Task: estimate the PBEsol result for K3TaO8 in I-42m (+1.5% biaxial strain in the (001) plane).
Answer: lowest optical-branch frequency at the BZ center (negative for an imaginary mode) 28.10 1/cm, average high-frequency dielectric constant 2.722, directionally averaged long-wavelength refractive index 1.650 and extraordinary minus ordinary refractive index 0.010

Task: estimate the CHGNet 0.3.0 (machine-learned potential) result for Heusler MnPd2Ge in Fm-3m ((001)-plane biaxial strain: +1.5%).
Answer: volume 15.1 Å³/atom

Task: estimate the PBEsol result for Pb2ScTaO6 in P4/mmm.
Answer: E_f -2.41 eV/atom

Q: What does PBE give for PtNi3Al4 in R3?
A: The volume is 13.1 Å³/atom.

Q: What does LDA give for W4S3Se5 in P3m1?
A: The CBM effective mass is 0.36 m₀.

Q: What does rev-vdW-DF2 give for PdAsSe in Immm (P = 20 GPa)?
A: The density of states N(E) averaged over approximately EF ± 0.2 eV is 0.482 states/eV per atom.

Task: estimate the r²SCAN result for HfTa2ZrSi4 in Pmm2.
Answer: a-axis lattice constant 3.040 Å, cell parameter along the b axis 8.506 Å, c 5.223 Å, mass density 9.148 g/cm^3, average nearest-neighbor distance ⟨dNN⟩ 2.719 Å and minimum first-shell distance around Hf 2.804 Å

Task: estimate the r2SCAN+rVV10 result for monoclinic MnSb2S4 in C2/m (+0.75% biaxial strain in the (001) plane).
Answer: maximum local spin moment 4.395 μ_B, strain energy per atom 0.671 meV atom⁻¹ and ⟨σ∥⟩ (tension positive) 0.627 GPa

Task: estimate the PW91 result for TaGe in F-43m.
Answer: volume 25.0 Å³/atom

In the lab, unstrained TaO2F (Pm-3m) shows an optical gap of 4.1 eV (powder, diffuse reflectance).
Task: estimate the HSE06@PBE result for TaO2F in P4/mmm (-3.6% strain applied along the [001] axis).
Answer: theoretical band gap Eg 3.32 eV

Q: What does PBE give for CaMgTa2N4 in I-4m2 ((001) biaxial strain, ε∥ = -2.25%, ε⊥ = 0) (remark: doubtful)?
A: The strain energy per atom is 23.44 meV atom⁻¹.

Q: What does LDA give for PbSnO2 in P4mm?
A: The c33 is 35.92 GPa, the c44 is 25.33 GPa and the Poisson's ratio (Hill) is 0.280.

Q: What does SevenNet-l3i5 (machine-learned potential) give for BaPbZr2O6 in Pmm2?
A: The volume is 15.3 Å³/atom.

Task: estimate the PBE result for Y3NiAlS7 in P63 (spins alternating (0001) planes).
Answer: magnetic moment per atom 0.00 μB/atom

Task: estimate the PET-MAD-S 1.6 (machine-learned potential) result for NbMo5 in Cmmm ((001)-plane biaxial strain: +2%).
Answer: volume 16.5 Å³/atom

Q: What does PET-OMat-S (machine-learned potential) give for Fe3Ni4Hg in Pmmm (+0.8% biaxial strain in the (001) plane)?
A: The volume is 12.4 Å³/atom.